DFT results

1. BiLa2S [R-3m, #166], (11-20) surface plane, film thickness 10.9 Å: PET-OMat-S (machine-learned potential) surface energy 0.78 J/m2
2. Ga3AlInP3As2 [Cm, #8]: r2SCAN volume 22.3 Å³/atom
3. Cu9NiPt2 [Cmmm, #65], B_i[0] defect, 24-site supercell: PBEsol density of states within about 0.4 eV of the Fermi level 0.355 states/eV per atom
4. TaZn7 [Fm-3m], Al substituting for Zn (next to 12 Zn), 1 in 28: HSE06 substitution energy 0.10 eV
5. Al2NiTi [P4/mmm, #123], (110) surface plane, film thickness 6.0 Å: LDA density of states within about 0.2 eV of the Fermi level 0.971 states/eV per atom
6. Cu3AsSSe3 [Cm, #8], Bi_As defect, 1/4 substitution: LDA (remark: doubtful: it includes the strain energy of another functional's geometry) substitution energy 0.11 eV
7. Ta2NiSe6 [C2/m, #12]: r2SCAN+D3(BJ) formation energy -0.76 eV/atom
8. Nb2CrMn [Fm-3m]: PBEsol+DMFT largest lasting moment of a d shell in the paramagnet 0.252 μB, largest instantaneous moment of a d shell 1.937 μB, mass enhancement of the quasiparticles 1.305